Computed values

We ran HSE on orthorhombic Lu$_2$Mn$_3$NiGe$_4$ in C222, No. 21 and found that its net magnetization is 1.26 μB/atom.